Calculated properties

| Formula | Symmetry | System | Theory | Remark | Result |
|---|---|---|---|---|---|
| amorphous InGaZnO4 | - | O atom (bonded to 3 In; 3.53 Å from the defect) at interstitial H (charge +1; as a hydroxyl; nearest metals Zn at 2.6 Å, In at 2.6 Å, Ga at 2.6 Å, In at 2.7 Å and Zn at 2.8 Å) | r2SCAN meta-GGA | not checked against measurements; a learned potential made the glass; includes a lasting rearrangement of the glass; without the cell's charged background, about 0.2 eV higher per unit of positive charge; with the core hole its sign may differ | O 1s binding energy shift without final-state effects, relative to the O average in the defect-free film -0.30 eV; ΔEB(O 1s, initial state) with respect to the same site in the defect-free cell -0.06 eV |
| a-InGaZnO (In:Ga:Zn = 2:1:3) | - | O atom (bonded to 4 In; 3.23 Å from the defect) at an O vacancy (charge +2; the missing O was bonded to 3 In and 1 Ga; nearest metals In at 2.2 Å, In at 2.3 Å, In at 2.5 Å, Ga at 2.6 Å and Ga at 3.1 Å) | r2SCAN meta-GGA | not checked against measurements; a learned potential made the glass; without the cell's charged background, about 0.2 eV higher per unit of positive charge; with the core hole its sign may differ | O 1s binding energy shift without final-state effects, relative to the O average in the defect-free film 0.15 eV; ΔEB(O 1s, initial state) with respect to the same site in the defect-free cell -0.09 eV |
| a-InGaZnO (In:Ga:Zn = 3:2:1) | - | O atom (bonded to 2 In, 1 Ga and 1 Zn; 3.54 Å from the defect) at an O vacancy holding two H (charge +2; as one H on metal and a hydroxyl; the missing O was bonded to 2 In and 2 Ga; nearest metals Ga at 1.7 Å, In at 2.3 Å, In at 2.4 Å, Ga at 2.6 Å and In at 3.5 Å) | r2SCAN meta-GGA | such values missed their lab check; a learned potential made the glass | ¹⁷O C_Q 2.98 MHz; asymmetry ηQ of the quadrupole coupling tensor 0.62 |
| theta-Al2O3 | - | defect pair of Hf incorporated on the Al sublattice and a vacant Al site, charge -1, spin 1/2, on the Al site with 4 O at a mean 1.77 Å and the Al site with 6 O at a mean 1.93 Å, about Cs symmetry, nucleus: O with 2 Al at 1.89 to 1.90 Å, with the most spin | r2SCAN on HSE06 geometries | in a test radical the isotropic part was over 25% off the all-electron value | isotropic ¹⁷O HFCC -102 MHz; ¹⁷O anisotropic HFCC A_aniso (A∥ = A_iso + 2A_aniso) -129 MHz |
| 4H-SiC | - | defect pair of Sc incorporated on the Si sublattice and a vacant Si site, on the quasi-cubic site of Si and the quasi-cubic site of Si, net spin 1 μB at charge 0 and 2 μB at charge -1 | r2SCAN meta-GGA | the same atoms are lower as another defect; the spin is unsure; may be a broken-symmetry spin state; such barriers missed their lab check, and real ones can be far lower | Eb (Marcus), electron capture, q = 0 1.33 eV; Marcus barrier for valence-band hole capture by the -1 charge state 0.12 eV |
| H-precovered InN(0001), reaction site excepted | - | reaction OH* + H* → H2O(g) (recombinative desorption) at two neighbouring top atoms (In-OH and In-H), H on three top atoms in four, 1.30 nm² cell | rev-vdW-DF2//r2SCAN+rVV10 | not checked against measurements; the surface rearranged as it relaxed | reaction energy with products at infinite separation 1.00 eV |
| a shorted capacitor of wurtzite Al0.67Sc0.33N (0001) between Ti-ended TiN(111) electrodes | - | 8 cation planes thick, ordered alloy with zigzag chains of the rarer cation, rock-salt TiN strained to fit the film, single domain, with 1/3 O added for each outermost cation at its top interface, at the bottom electrode | RPBE on r2SCAN+rVV10 geometries | the same calculation in r2SCAN+rVV10 missed its lab check; the electrode is strained by up to 5.6%; an interface reacted; sensitive to spin; carriers spilled into the film in r2SCAN+rVV10, so barriers and fields reflect a pinned band edge, not the interface; includes any change in the interface's bonding | electron barrier change ΔΦn upon polarization switching (away from the electrode minus toward it) -1.10 eV |
| HfO2/SiO2 on Si(001) | - | interstitial H (charge -1; 1.4 Å into the amorphous SiO2 from the Si/SiO2 interface at the channel's upper face; nearest its centre are H at 0.0 Å, Si at 1.5 Å and O at 2.4 Å) in a stack | PBEsol on HSE06 geometries | atoms' shifts narrowly missed their lab check; one small model of the interface | defect-induced initial-state Si 2p CLS of a single atom at 3.6 Å from the centre of the defect -0.21 eV; defect-induced initial-state Si 2p CLS of a single atom at 3.7 Å from the centre of the defect -0.20 eV; defect-induced initial-state O 1s CLS of a single atom at 3.7 Å from the centre of the defect -0.12 eV; defect-induced initial-state O 1s CLS of a single atom at 3.8 Å from the centre of the defect -0.10 eV; defect-induced initial-state Si 2p CLS of a single atom at 3.8 Å from the centre of the defect -0.23 eV; defect-induced initial-state O 1s CLS of a single atom at 3.9 Å from the centre of the defect 0.01 eV |
| the reactant complex of the gas-phase insertion AlH(CH3)2 + SiHCl → AlH(SiHClCH3)(CH3) | - | singlet | r2SCAN-D4//ωB97X-D3(BJ) | not checked against measurements | relative enthalpy ΔH at 298 K (isolated reactants taken as zero) -176.7 kJ/mol |
| fluorinated monoclinic HfO2(-111), with 18.3 F per nm² | - | reaction Hf* + 4 F* + HNMe2(g) → Hf vacancy + HfF3(NMe2)(g) + HF(g) at a top Hf atom (originally bonded to 6 F; already out on the surface, 6.3 Å from its lattice site), in a rebuilt form of the surface, 1.31 nm² cell | r2SCAN+rVV10 | this method missed its lab check on which materials etch; the surface has many rebuilt forms, and lower ones may exist; the surface is metastable, as it has a lower form | energy of the overall reaction per atom removed 3.69 eV |
| Mg-doped SiGe (F-43m, 3.7×10²⁰ cm⁻³, 1.56% of Si sites substituted) | - | ordered alloy, periodic array of neutral dopants, at the undoped r2SCAN lattice, no spin-orbit coupling | r2SCAN meta-GGA | not checked against measurements; its carriers are neither clearly free nor bound | conduction valley offset ΔEL from the band edge (undoped host) 0.421 eV; doping-induced shift of the L valley relative to the conduction band edge -0.006 eV |
| diamond-cubic Ge | Fd-3m | substitutional Co impurity, at the measured lattice, charge 0, spin 1/2, about C3v symmetry, nucleus: Ge with 4 Ge at 2.44 to 2.46 Å, 3.99 Å from the atom with the most spin, mean of 3 alike | DD-PBE0 on HSE06 geometries | may be spin-contaminated | net spin within the atom's Voronoi cell 0.005 electrons |
| amorphous Ga-Zn mixed oxide with a molar Ga-to-Zn ratio of 1:1 | - | O atom (bonded to 1 Ga and 2 Zn; 2.97 Å from the defect) at an O vacancy holding one H (charge -1; as H on metal; the missing O was bonded to 2 Ga and 1 Zn; nearest metals Ga at 1.4 Å, Ga at 2.0 Å, Zn at 2.0 Å, Ga at 3.3 Å and Ga at 3.5 Å) | r2SCAN meta-GGA | such values missed their lab check; a learned potential made the glass; metals trap two of the electrons; includes a lasting rearrangement of the glass | ¹⁷O C_Q -3.91 MHz; asymmetry ηQ of the quadrupole coupling tensor 0.63 |
| low quartz (SiO2) | - | defect pair of Ga incorporated on the Si sublattice and an interstitial Na atom, in its lowest form at each charge | DD-r2SCAN | not checked against measurements | relaxation volume at charge +1, Fermi level at the top of the valence band 20.8 Å³; ΔV_rel (q = +1, EF = EC) 41.5 Å³ |
| amorphous Si3N4 with 4.3 NH2 and 4.3 NH per nm² | - | C atom (in a molecule with no bond to the surface; bonded to 3 F and C; one of 2 alike) of intact adsorbed hexafluoroacetylacetone (enol), coverage 0.86 per nm² | r2SCAN+rVV10 | one small patch, and a learned potential made the glass; the surface is metastable, as it has a lower form; at best metastable, as a reacted form is lower | distance from C to its nearest bonded F neighbour 1.33 Å; longest C-F bond distance 1.35 Å; internuclear distance of the carbon-carbon bond 1.54 Å; height above the topmost non-hydrogen atom of the adsorbate-free surface 1.3 Å |
| isolated Zr adatom at the A step of stepped Os(0001) (square microfacet) | - | - | transition-state theory on RPBE with r2SCAN+rVV10's prefactor | the same calculation in r2SCAN+rVV10 missed its lab check on barriers | hopping rate per path along the step edge, at its foot, at 25 °C 6.5 s⁻¹; hopping rate per path along the step edge, at its foot, at 100 °C 1500 s⁻¹; hopping rate per path along the step edge, at its foot, at 250 °C 690000 s⁻¹; hopping rate per path along the step edge, at its foot, at 400 °C 2.1e+07 s⁻¹ |